First-principles data

PBE0-D3(BJ) predicts that gaseous GaCl2(NSi2H6) (NSi2H6: disilylamido) has a Ga-L bond length (L bound through Cl) of 2.117 Å, a Ga-L bond length (L bound through N) of 1.809 Å, an IAO atomic charge at the Ga centre of 0.89 e and a net Bader charge on the Ga center of 1.64 e.